First-principles data

compound, symmetry, system, functional, Z(E_F) from r2SCAN-based G0W0, quasiparticle band narrowing at the Fermi energy (G₀W₀ on top of r²SCAN) [%], occupied bandwidth from G₀W₀ on top of r²SCAN [eV]
BaTa8O12, R-3, start: r²SCAN, G0W0 from r2SCAN, 0.64, -2, 3.14
Nb2OF4, Im-3m, start: r²SCAN, G0W0 from r2SCAN, 0.59, -2, 2.79
K3BaBi4O12, Im-3m, start: r²SCAN, G0W0 from r2SCAN, 0.66, -30, 14.01
KBa3Hg2Sb2O12, Pn-3m, start: r²SCAN, G0W0 from r2SCAN, 0.57, -2, 7.20